When a Ga dangling bond (backed by two As and one O) near the interface of Al2O3 on cation-terminated In0.5Ga0.5As(001) (0.5 Å into the In0.5Ga0.5As from interface 1, the upper cation-terminated (001) face of In0.5Ga0.5As against Al2O3, total charge 0, reaction: among the atoms of Ga• + HCl, a step that breaks As-In, In-O, O-Al and Cl-H and forms In-O, In-Cl, Ga-H and Al-O) is calculated with r²SCAN (remark: one path at one site in one model; an end point may not be fully relaxed; the reactants have a lower arrangement; not checked against measurements), the energy change from the isolated neutral dangling bond and gaseous HCl to the initial state is -0.08 eV.